Calculated properties

Si2H6* → SiH3SiH2* + H* step on Si-terminated t-MoSi2(112) at a CO precoverage of 9.7 nm⁻², slab cell with a surface area of 1.24 nm²
functional: optB88-vdW//rev-vdW-DF2
remark: the same calculation in rev-vdW-DF2 missed its lab check on clean surfaces' barriers; the surface itself rearranges; the layer has a lower arrangement that the search missed; the layer rearranges into a higher form than its reference, and a lower one may exist; may include a further rebuilding of the surface; a lower path may have been missed; the top lies below the separated reactants or products
activation energy (Ea) relative to the adsorbed reactant state: 0.35 eV

loss of a C atom from CNH2* to the Pt(111) surface, leaving NH2* + C*
functional: RPBE//rev-vdW-DF2
activation energy (Ea) relative to the adsorbed reactant state: 2.21 eV

reaction AlH(dmap)* → Al(dmap)* + H* on Al/Cu-terminated η2-CuAl(001) (axes b < c < a), dmap: 1-dimethylamino-2-propoxide
functional: RPBE//rev-vdW-DF2
activation energy (Ea) relative to the adsorbed reactant state: 0.64 eV

decomposition of surface-bound CH3C(O)2CHC(CH2)O to surface-bound CH3C(O)2CHC(CH)O and hydrogen adatom on Ir(100)
functional: optB88-vdW//rev-vdW-DF2
remark: the same calculation in rev-vdW-DF2 missed its lab check
activation energy (Ea) relative to the adsorbed reactant state: 0.74 eV

surface reaction SiH3N(CH3)2* → SiH2N(CH3)2* + H* on silicon-terminated Mo3Si(110) precovered with 3.7 PF3/nm², slab cell with a surface area of 1.35 nm²
functional: rev-vdW-DF2
remark: this method missed its lab check on clean surfaces' barriers; the layer rearranges into a higher form than its reference, and a lower one may exist
activation energy (Ea) relative to the adsorbed reactant state: 0.12 eV
Ea,app (from the gas-phase reactant): -1.28 eV
ΔEa,app (covered − clean), with gas-phase reference states: 0.85 eV

reaction Rh(MeCp)(chd)* → Rh(cyclo[CH2CHCHCHCHCH])(MeCp)* + H* on Rh(211) precovered with 7.9 O per nm², 1.78 nm² cell, chd: 1,3-cyclohexadiene
functional: r²SCAN+rVV10//rev-vdW-DF2
remark: the same calculation in rev-vdW-DF2 missed its lab check on clean surfaces' barriers; the layer rearranges into a higher form than its reference, and a lower one may exist; an adsorbate's ring lies on the surface, and has nearly left its metal; the surface itself rearranges; the slab's lower magnetic state isn't used
activation energy (Ea) relative to the adsorbed reactant state: 0.62 eV

the reaction Al(iPr-amd)(C2H5)2* → Al(iPr-amd)(C2H5)* + C2H5* on Al-terminated NiAl(100), iPr-amd: N,N'-diisopropylacetamidinate
functional: RPBE//rev-vdW-DF2
remark: a bond is so stretched that an adsorbate may be little more than its pieces; the reactant is unbound in this method, so this means little
activation energy (Ea) relative to the adsorbed reactant state: 0.27 eV

the reaction Cu(hfac)(vtms)* → Cu(vtms)* + hfac* on Al-terminated θ-CuAl2(001) precovered with 1.6 CH3CH(CH2)CH3 per nm², 1.83 nm² cell, hfac: hexafluoroacetylacetonate, vtms: vinyltrimethylsilane, SiC5H12
functional: r²SCAN+rVV10//rev-vdW-DF2
remark: the same calculation in rev-vdW-DF2 missed its lab check on clean surfaces' barriers; the layer has a lower arrangement that the search missed
activation energy (Ea) relative to the adsorbed reactant state: 0.35 eV
Ea,app (from the gas-phase reactant): -3.40 eV

elementary step Co(CH2CHCH)(CO)3* → Co(CO)3* + CH2CHCH* on CoSi2(110) with mixed Co/Si termination
functional: rev-vdW-DF2
remark: this method missed its lab check; further bonds break past the saddle
activation energy (Ea) relative to the adsorbed reactant state: 0.20 eV

reaction CoH(PF3)4* → CoH(PF3)3* + PF3* on Co/Si-terminated CoSi(100) precovered with 2.6 PF3 per nm², slab cell with a surface area of 1.56 nm²
functional: rev-vdW-DF2
remark: this method missed its lab check on clean surfaces' barriers; an earlier saddle may be higher
activation energy (Ea) relative to the adsorbed reactant state: 0.10 eV

reaction TiI4* → TiI3* + I* on Al-terminated γ-TiAl(110) precovered with 8.8 H per nm², slab cell with a surface area of 1.37 nm²
functional: rev-vdW-DF2
remark: this method missed its lab check on clean surfaces' barriers; DFT didn't follow the whole path
activation energy (Ea) relative to the adsorbed reactant state: 0.21 eV
Ea,app (from the gas-phase reactant): -2.41 eV

the reaction SiFI* → SiF* + I* on Si-terminated HfSi(210) (axes b < c < a)
functional: optB88-vdW//rev-vdW-DF2
remark: the same calculation in rev-vdW-DF2 missed its lab check
activation energy (Ea) relative to the adsorbed reactant state: 0.42 eV

reaction Ru(Me-amd)2(CO)2* → Ru(Me-amd)(CO)2* + Me-amd* on Ru(0001) precovered with 15.7 Zn per nm², 1.59 nm² cell, Me-amd: N,N'-dimethylacetamidinate
functional: optB88-vdW//rev-vdW-DF2
remark: the same calculation in rev-vdW-DF2 missed its lab check on clean surfaces' barriers; DFT didn't follow the whole path
activation energy (Ea) relative to the adsorbed reactant state: 0.51 eV
Ea,app (from the gas-phase reactant): -0.28 eV

reaction Al(CH3)Cl2* → Al(CH3)Cl* + Cl* on Al-terminated D023-ZrAl3(110)
functional: RPBE//rev-vdW-DF2
activation energy (Ea) relative to the adsorbed reactant state: 0.12 eV
Ea,app (from the gas-phase reactant): -0.99 eV

dissociation of adsorbed Al(N(CH3)2) into adsorbed Al and adsorbed N(CH3)2 on the Al-terminated Ni2Al3(10-11) surface
functional: RPBE//rev-vdW-DF2
activation energy (Ea) relative to the adsorbed reactant state: 0.69 eV

SiH4(a) → SiH3(a) + H(a) on the Mo(110) surface with a preadsorbed iodine density of 6.2 atoms/nm², slab cell with a surface area of 1.12 nm²
functional: RPBE//rev-vdW-DF2
remark: the layer rearranges into a higher form than its reference, and a lower one may exist; it may split as it lands; the saddle is mainly another motion than the bond's breaking; the reactant is unbound in this method, so this means little
activation energy (Ea) relative to the adsorbed reactant state: 0.26 eV